{"formula": "CoPt3", "sg": "C2/m", "xc": "DFT (r2SCAN)", "interband ε2 (3 eV)": 13, "interband ε2 (5 eV)": 5.4}
{"formula": "Ba2Pd6AuSb", "sg": "C2/m", "xc": "DFT (r2SCAN)", "field gradient Vzz (Ba) [×10²¹ V/m²]": -1.98, "field gradient's asymmetry (Ba)": 0.78, "quadrupole coupling size (Ba) [MHz]": 11.3, "highest NQR line (Ba) [MHz]": 6.20, "field gradient Vzz (Sb) [×10²¹ V/m²]": -15.1, "field gradient's asymmetry (Sb)": 0.53}
{"formula": "NpBr4Cl2", "sg": "P-1", "xc": "r2SCAN+rVV10 shifted to the HSE06 gap", "theoretical onset above band gap [eV]": 0.04, "onset of direct absorption at 10 per μm [eV]": 1.98, "direct absorption at 589 nm [per μm]": 27, "efficiency of an ideal solar cell 0.5 μm thick by direct absorption [%]": 26.5}
{"formula": "Hf3NbN", "sg": "Pm-3m", "xc": "DFT (r2SCAN)", "elastic constant (C11) [GPa]": 265, "elastic constant (C12) [GPa]": 123, "elastic constant (C44) [GPa]": 114}